Crystal & Symmetry & System & Theory & Remark & Electron affinity [eV] \\
\hline
HgI$_2$Pb$_2$S$_2$(010) slab & C2/m & 11.1 Å thick & HISS & - & 3.3 \\
AgAuCl$_4$ & C2/c & nanosheet, 2L & HISS+SOC & - & 5.5 \\
HfO$_3$Pb(010) slab & P2$_1$/m & 8.6 Å thick & TASK & - & 1.0 \\
CuO$_6$RhSr$_2$ & - & (100)-oriented film, approximately 10 Å thick, with C on the outermost O sites & hybrid DFT (HSE06) & doubtful: the k-points may have missed a band edge, or a crossing of bands & 4.6 \\
InGa2Al3P6 & C2 & (100) surface, 11.7 Å film & N12-SX & - & 4.0 \\
InO$_4$P(100) slab & I$\bar{4}$ & 7.8 Å thick & DFT (r2SCAN) & - & 4.6 \\
Cd$_3$PbSe$_2$Te$_2$(010) slab & Amm2 & 5.0 Å thick & hybrid DFT (HSE06) & - & 4.0 \\
Br$_4$I$_2$Rb$_2$Te(101) slab & I4/m & 12.7 Å thick & DFT (r2SCAN) & - & 4.0 \\